Calculated properties

[r2SCAN meta-GGA] LuYO3 in Cm: mean distance from Lu to its 4 nearest neighbours = 2.186 Å
[GFN1-xTB (tight binding)] W₂HfMoSe₈ in P1 (remark: doubtful: it relaxed to a cell whose proportions differ from the given one's by over 8%): volume = 20.2 Å³/atom